First-principles data

crystal, functional, remark, energy change on moving from the terrace to the foot of the step [eV]
one adsorbed iron atom at a step with a triangular microfacet (B type) on the (0001) surface of ruthenium, r²SCAN+rVV10, the program warned about an electronic state; the slab's magnetism may be an artefact, -0.650
one adsorbed cobalt atom at a step with a triangular microfacet (B type) on the (111) surface of iridium, PBEsol, -, -0.766
a single Pd adatom at a B step (with a triangular microfacet) of Ti(0001), PBEsol, -, -0.222
a single Ni adatom at a B step (with a triangular microfacet) of Al(111), RPBE, "the adatom is metastable, as it's lower once it enters or rearranges the surface", -0.888
Co monomer at a close-packed step on Nb(110), r²SCAN+rVV10, functionals disagree on its spin; the slab's magnetism may be an artefact, -0.616
a single In adatom at a close-packed step of Cu(100), PBEsol, -, -0.387
a single Co adatom at a close-packed step of Ta(110), r²SCAN+rVV10, functionals disagree on its spin; the slab's magnetism may be an artefact, -0.546